First-principles data

r²SCAN+rVV10 gives fluorine at the oxygen position (next to 2 Ni and 1 Te) in NiTeO<sub>4</sub> (space group No. 14) (1 out of 24) a total spin magnetic moment of the cell of 0.945 μ_B and a largest on-site spin moment of 1.692 μ_B. mBEEF predicts that cobalt at the bismuth position in Bi<sub>2</sub>O<sub>2</sub>Se (space group No. 139) (1 out of 10) has a total spin magnetic moment of the cell of 2 μ_B and a largest on-site spin moment of 1.690 μ_B. r²SCAN predicts that chlorine at the sulfur position in MnS (space group No. 119) (1 out of 16) (remark: doubtful) has a total spin magnetic moment of the cell of 0.002 μ_B and a largest on-site spin moment of 4.172 μ_B. r²SCAN+rVV10 predicts that a neutral vacant bromine site (next to 2 K, 3 Rb and 1 Tl) in Rb<sub>2</sub>KTlBr<sub>4</sub> (space group No. 10) (32-atom host supercell) has a total spin magnetic moment of the cell of 1 μ_B and a largest on-site spin moment of 0.200 μ_B. GGA-PBEsol predicts that a neutral vacant aluminum site (site 1 of 5) in GaAl<sub>5</sub>N<sub>6</sub> (space group No. 156) (48-atom host supercell) (remark: doubtful: the moment doesn't fit the electron count, so bands are partly filled on this k-mesh) has a total spin magnetic moment of the cell of 1.874 μ_B and a largest on-site spin moment of 0.358 μ_B. GGA-PBEsol gives Ti substituting for Mg in post-perovskite MgGeO3 (space group Cmcm) (1 in 6) (remark: doubtful: the moment doesn't fit the electron count, so bands are partly filled on this k-mesh) a total spin magnetic moment of the cell of 1.395 μ_B and a largest on-site spin moment of 0.957 μ_B. r²SCAN gives phosphorus at the sulfur position (4-fold site) in MgMnBi<sub>2</sub>S<sub>4</sub>Br<sub>2</sub> (space group No. 12) (1 out of 12) (remark: not the ground state) a total spin magnetic moment of the cell of 14 μ_B and a largest on-site spin moment of 4.464 μ_B. r²SCAN predicts that Ba substituting for La in MgLa2GeO6 (space group R-3) (1 in 6) has a total spin magnetic moment of the cell of 1 μ_B and a largest on-site spin moment of 0.176 μ_B. GGA-PBEsol gives strontium at the lanthanum position in double perovskite NaLa<sub>2</sub>RuO<sub>6</sub> (1 out of 8) (remark: not the ground state) a total spin magnetic moment of the cell of 11 μ_B and a largest on-site spin moment of 1.483 μ_B. r²SCAN predicts that manganese at the titanium position in spinel MgTi<sub>2</sub>O<sub>4</sub> (6.25% Mn-doped) (remark: doubtful) has a total spin magnetic moment of the cell of 10.77 μ_B and a largest on-site spin moment of 4.305 μ_B. GGA-PBEsol predicts that antimony at the tellurium position in FrTe (space group No. 55) (1 out of 16) has a total spin magnetic moment of the cell of 1.006 μ_B and a largest on-site spin moment of 0.234 μ_B. HSE predicts that gold at the nickel position (site 1 of 2) in CaNi<sub>4</sub>O<sub>8</sub> (space group No. 166) (1 out of 8) has a total spin magnetic moment of the cell of 5 μ_B and a largest on-site spin moment of 1.737 μ_B. r²SCAN predicts that Ag substituting for Ni in ilmenite NiTiO3 (space group R-3) (1 in 8) (remark: not the ground state) has a total spin magnetic moment of the cell of 15 μ_B and a largest on-site spin moment of 1.672 μ_B. HSE12s gives a neutral vacant vanadium site in VIrO<sub>5</sub> (space group No. 15) (28-atom host supercell) a total spin magnetic moment of the cell of 3 μ_B and a largest on-site spin moment of 0.979 μ_B. r²SCAN gives a neutral vacant arsenic site (site 1 of 7) in ordered In<sub>0.375</sub>Al<sub>0.625</sub>P<sub>0.125</sub>As<sub>0.875</sub> (space group No. 160) (48-atom host supercell) (remark: doubtful) a total spin magnetic moment of the cell of 0.333 μ_B and a largest on-site spin moment of 0.068 μ_B. r²SCAN predicts that tungsten at the zirconium position in scheelite ZrGeO<sub>4</sub> (1 out of 4) (remark: doubtful: the run may have ended in a false, metastable or unconverged electronic or spin state) has a total spin magnetic moment of the cell of 2 μ_B and a largest on-site spin moment of 1.211 μ_B. r²SCAN+D3(BJ)-ATM predicts that strontium at the potassium position in CsK<sub>2</sub>ScP<sub>2</sub>O<sub>8</sub> (space group No. 164) (1 out of 4) (remark: doubtful) has a total spin magnetic moment of the cell of 0.440 μ_B and a largest on-site spin moment of 0.441 μ_B. GGA-PBEsol predicts that fluorine at the oxygen position (site 1 of 2) in La<sub>2</sub>PbTiO<sub>6</sub> (space group No. 146) (1 out of 24) has a total spin magnetic moment of the cell of 1 μ_B and a largest on-site spin moment of 0.120 μ_B. GGA-PBEsol predicts that a neutral vacant strontium site (5-fold site) in Sr<sub>5</sub>Sn<sub>3</sub> (space group No. 69) (32-atom host supercell) (remark: doubtful: the moment doesn't fit the electron count, so bands are partly filled on this k-mesh) has a total spin magnetic moment of the cell of 1.276 μ_B and a largest on-site spin moment of 0.125 μ_B. HLE16 gives lead at the aluminum position in sodalite-type Ca<sub>4</sub>Al<sub>6</sub>O<sub>13</sub> (1 out of 12) a total spin magnetic moment of the cell of 0.999 μ_B and a largest on-site spin moment of 0.209 μ_B. vdW-DF2 predicts that V_Cu^0 in Cs2RbK2CuSb2 (space group R-3m) (supercell of 32 atoms) has a total spin magnetic moment of the cell of 0.989 μ_B and a largest on-site spin moment of 0.122 μ_B. TASK gives molybdenum at the tin position in stannite-type Cu<sub>2</sub>ZnSnSe<sub>4</sub> (1 out of 5) a total spin magnetic moment of the cell of 2 μ_B and a largest on-site spin moment of 1.949 μ_B. PBEsol+U gives B substituting for Si in Cs2CoSiO4 (space group Cmc21) (1 in 4) a total spin magnetic moment of the cell of 13 μ_B and a largest on-site spin moment of 3.020 μ_B. HSE gives a neutral vacant arsenic site (site 1 of 5) in ordered GaP<sub>0.375</sub>As<sub>0.625</sub> (space group No. 160) (48-atom host supercell) (remark: doubtful) a total spin magnetic moment of the cell of 1 μ_B and a largest on-site spin moment of 0.126 μ_B. PBEsol+SOC predicts that a neutral vacant iron site in AgFeI<sub>4</sub> (space group No. 82) (30-atom host supercell) (remark: not the ground state; doubtful: the moment doesn't fit the electron count, so bands are partly filled on this k-mesh) has a total spin magnetic moment of the cell of 18.73 μ_B, a largest on-site spin moment of 3.424 μ_B and a largest magnitude of the atomic orbital moment μ<sub>L</sub> of 0.127 μ_B. LDA predicts that silicon at the phosphorus position (site 5 of 5) in In<sub>4</sub>Al<sub>2</sub>P<sub>5</sub>Sb (space group No. 1) (1 out of 10) (remark: doubtful) has a total spin magnetic moment of the cell of 0.061 μ_B and a largest on-site spin moment of 0.008 μ_B. GGA-PBEsol predicts that neutral cobalt on the copper site in La<sub>2</sub>CoCuO<sub>6</sub> (space group No. 148) (40-atom host supercell) (remark: doubtful) has a total spin magnetic moment of the cell of 9.109 μ_B and a largest on-site spin moment of 1.845 μ_B. LDA gives lutetium at the tin position (site 1 of 2) in SnS<sub>2</sub> (space group No. 166) (1 out of 12) (remark: doubtful) a total spin magnetic moment of the cell of 0.160 μ_B and a largest on-site spin moment of 0.012 μ_B. r²SCAN+D3(BJ) gives a neutral N vacancy (next to 3 Al and 1 Y) in YGaAl6N8 (space group P-42m) (32-atom cell) (remark: doubtful) a total spin magnetic moment of the cell of 1 μ_B. HSE12 predicts that a neutral Se vacancy (site 3 of 4) in W3VS4Se4 (space group P3m1) (36-atom cell) has a total spin magnetic moment of the cell of 3.121 μ_B and a largest on-site spin moment of 1.196 μ_B. r²SCAN gives arsenic at the carbon position in H<sub>3</sub>Sn<sub>2</sub>PCO<sub>3</sub>Cl<sub>2</sub> (space group No. 2) (1 out of 4) a total spin magnetic moment of the cell of 1 μ_B and a largest on-site spin moment of 0.163 μ_B. rev-vdW-DF2 gives Ag substituting for Pb in α-PbO (space group P4/nmm) (6.25% Ag) a total spin magnetic moment of the cell of 0.999 μ_B and a largest on-site spin moment of 0.364 μ_B.